Calculations on CaNiAl2 [Cmcm, no. 63] with r²SCAN yield a stiffness coefficient c11 of 151 GPa, a stiffness coefficient c12 of 31.8 GPa, a stiffness coefficient c13 of 53.6 GPa, a stiffness coefficient c22 of 79.7 GPa, a stiffness coefficient c23 of 33.0 GPa and a stiffness coefficient c33 of 138 GPa.
With r²SCAN, we obtain for Zr2FeCo3 [R-3m, no. 166] a total magnetic moment per atom of 0.87 μB/atom.
With r²SCAN + SOC, we obtain for SrScS2F [P4/mmm] a r²SCAN energy gap with spin-orbit interaction of 1.58 eV.
Calculations on Tl2Ag(CO3)2 [C2/m, no. 12] with r²SCAN yield an abs(m_spin) on Ag (SOC) of 0.26 Bohr magnetons.
Calculations on (NH4)2HAsO4 [P21/c, no. 14] with r²SCAN+rVV10 yield a number of 4p electrons per arsenic atom in filled states of 1.2, a centroid of the occupied As 4p PDOS (E_VBM = 0) of -3.90 eV, a number of 2p electrons per oxygen atom in filled states of 5.0 and a centroid of the occupied O 2p PDOS (E_VBM = 0) of -1.73 eV.
Calculations on Sc3NiPd2Ga3 [P-62m] with r²SCAN yield an ε′(633 nm) of 0.45 and an imaginary dielectric function ε_2(633 nm) of 24.
With r²SCAN+rVV10, we obtain for La4Bi2N2S [C2/m, no. 12] an electronic density of states N(E_F) with SO coupling of 0.24 per eV per atom.
With r²SCAN, we obtain for MnPtCuGa [F-43m, no. 216] a reflectance (λ = 450 nm) of 35 %, a reflectance (λ = 550 nm) of 48 %, a reflectance (λ = 633 nm) of 50 % and a reflectance (λ = 650 nm) of 52 %.
With r²SCAN, we obtain for LaRuB2 [Cmcm, no. 63] a B–B nearest-neighbor distance of 1.77 Å, a first-neighbor distance r(Ru–B) of 2.17 Å and a first-neighbor distance r(La–B) of 2.85 Å.
With r²SCAN shifted to the HSE06 gap, we obtain for Y5O4F7 [Aea2, no. 41] a long-wavelength limit of the optical refractive index n_∞ of 1.72, a high-frequency relative permittivity of 2.96, an index of refraction at 589 nm of 1.74, an optical birefringence (λ → ∞) of 0.033, an optical birefringence at 589 nm of 0.035 and an Abbe number V_d of 63.
With r²SCAN, we obtain for BaZn3F9 [P6/mmm, no. 191] a Ba-site V_zz of 7.16 ×10²¹ V/m², a (V_xx − V_yy)/V_zz at the Ba site of 0.00, a magnitude of C_Q(Ba) of 40.9 MHz, a Ba NQR frequency ν_NQR (highest line) of 20.4 MHz, a Zn-site V_zz of -2.04 ×10²¹ V/m² and a (V_xx − V_yy)/V_zz at the Zn site of 0.09.
Calculations on CsInCl2 [C2/m, no. 12] with HSE06 yield a computed E_g (direct) of 3.43 eV and a computed energy gap including spin-orbit interaction of 3.39 eV.
With HSE06, we obtain for C16H16O4S [P-1] a computed E_g (direct) of 2.91 eV and a computed energy gap including spin-orbit interaction of 2.85 eV.
With r²SCAN, we obtain for CsPaIrO6 [Imma, no. 74] a density of states effective mass for electrons of 1.4 m_0, a conduction-band effective DOS at 300 K of 4.2e+19 cm⁻³, an E(next same-spin CB) − E(lowest CB) of 0.38 eV, a hole effective mass m_p* of 2.1 m_0, a hole DOS effective mass of 5.0 m_0 and an effective DOS N_v (T = 300 K) of 2.8e+20 cm⁻³.
Calculations on Ba2Pt3In5 [Ibam] with r²SCAN yield a mean atomic volume of 25.9 A^3/atom.
Calculations on TiVRuSn [F-43m, no. 216] with r²SCAN yield a first-neighbor distance r(Ti–Ru) of 2.74 Å, a first-neighbor distance r(Ti–V) of 2.74 Å and a first-neighbor distance r(V–Sn) of 2.74 Å.
With r²SCAN, we obtain for Sr2GaSbO6 [P21/c, no. 14] a density of states effective mass for electrons of 0.32 m_0, a conduction-band effective DOS at 300 K of 4.4e+18 cm⁻³, a spacing of the two lowest CBs of 3.28 eV, a hole effective mass m_p* of 1.6 m_0, a hole DOS effective mass of 4.6 m_0 and an effective DOS N_v (T = 300 K) of 2.5e+20 cm⁻³.
With r²SCAN, we obtain for LaAu3Sn [Cmcm, no. 63] a bare Drude plasma energy of 4.91 eV, a lowest principal unscreened plasma frequency of 3.70 eV, a position of the lowest plasmon resonance of 11.60 eV, a −Re(ε)/Im(ε) at a wavelength of 633 nm of 0.46, an opaque-surface solar absorptance α_sol of 33 % and a visible transmittance T_vis at a film thickness of 10 nm of 27 %.
With r²SCAN, we obtain for CuAsSe [Pnma, no. 62] a Cu-3d N(E_F) per eV per Cu atom of 0.049, an As-4s N(E_F) per eV per As atom of 0.016, an As-4p N(E_F) per eV per As atom of 0.11 and a Se-4p N(E_F) per eV per Se atom of 0.070.
With r²SCAN, we obtain for Rh6PdPt2 [P42/mnm] a Pd-site V_zz of 1.28 ×10²¹ V/m², a (V_xx − V_yy)/V_zz at the Pd site of 0.25, a magnitude of C_Q(Pd) of 20.5 MHz and a Pd NQR frequency ν_NQR (highest line) of 6.08 MHz.
Calculations on Cu6TiTaS8 [P-4m2] with r²SCAN yield a bare Drude plasma energy of 1.57 eV, a position of the lowest plasmon resonance of 0.67 eV, a spectral width of the transmission window above the plasmon of 0.43 eV, an opaque-surface solar absorptance α_sol of 79 %, a visible transmittance T_vis at a film thickness of 10 nm of 84 % and a hyperbolic spectral bandwidth Δ(ħω) of 0.00 eV.
Calculations on Cu2InAlTe4 [I-42m, no. 121] with r²SCAN+rVV10 yield a density of states effective mass for electrons of 0.36 m_0, a conduction-band effective DOS at 300 K of 5.4e+18 cm⁻³, a spacing of the two lowest CBs of 0.94 eV, a hole effective mass m_p* of 0.50 m_0, a hole DOS effective mass of 1.3 m_0 and an effective DOS N_v (T = 300 K) of 3.6e+19 cm⁻³.
With r²SCAN+rVV10, we obtain for ordered In0.75Ga0.25Sb [I-42m, no. 121] a hole effective mass in the ab plane of 0.32 m_0 and a c-axis hole effective mass of 0.32 m_0.
With r²SCAN+U, we obtain for MgMn2F6 [R-3, no. 148] an enthalpy of formation of -3.15 eV/atom.